Calculated properties

Formula; Symmetry; Case; Theory; Mean S–Si distance (defect S to 3 Si neighbours) [Å]; net μ_spin [Bohr magnetons]
4H-SiC; P63mc; S on C's site next to S on C's site, 4H polytype, charge +1, Cs symmetry; r2SCAN meta-GGA; 2.158; 1